{"formula": "C26H30N8O6S2", "sg": "P-1", "xc": "r2SCAN+rVV10", "m*h,a [m_e]": 13}
{"formula": "RbCu2AuS2", "sg": "C2/m", "xc": "r2SCAN+rVV10", "hole effective mass along the b axis [m_e]": 0.39, "hole effective mass mh* at 18° from [100] [m_e]": 0.70, "effective mass of holes at 18° to the ab-plane normal [m_e]": 1.6}